beta-Ga2O3 (C2/m), interstitial H next to interstitial O, net spin 0 μB at charge +1 and 1 μB at charge 0
functional: HISS
remark: a lower electronic state was found; one charge is never the lowest (negative U); one vibration describes it poorly; from an extrapolated curve; such barriers missed their lab check, and real ones can be far lower
classical thermal barrier for electron capture from the 1D configuration-coordinate model, starting charge state +1: 0.90 eV
Eb (Marcus), electron capture, q = +1: 0.57 eV

the third transition state in the aqueous cleavage of the Si-N bond of Si(NH2)3-NH2 (a cluster model of silicon nitride) by H3PO4, 4 further explicit waters, etchant at 1 mol/L, associative path; at this point: H transfer
functional: ωB97M-V/SMD//B3LYP-D4
Wiberg bond index (WBI) for the Si-N bond to the departing group: 0.63
IAO atomic charge at the Si centre: 1.76 e
IAO partial charge of the leaving nitrogen atom: -0.91 e

Si2N2O (Cmc21), C on N's site, net spin 1 μB at charge 0 and 0 μB at charge -1
functional: r2SCAN + one-dimensional multiphonon theory with HSE06 coupling
remark: from an extrapolated curve; other routes probably dominate; such values missed their lab check badly, and real capture can be far faster
σp (direct multiphonon, 300 K, q = -1): 9.5e-16 cm²

a 6-atom Mg cluster on Si(100)-(2×1), with one H on each dimer atom, lowest flat-lying form
functional: r2SCAN+rVV10
remark: a lower flat form between the capping groups may have been missed
d_min(Mg-Mg) in the cluster: 3.15 Å
shortest bond length to surface H: 2.54 Å
Bader net charge on the supported cluster (positive = electron-deficient): 0.84 e
net spin magnetisation of the cluster by Hirshfeld partitioning: 0.0 μB
adhesion energy of the cluster to the support, without cluster relaxation energy (positive = attractive): 1.36 eV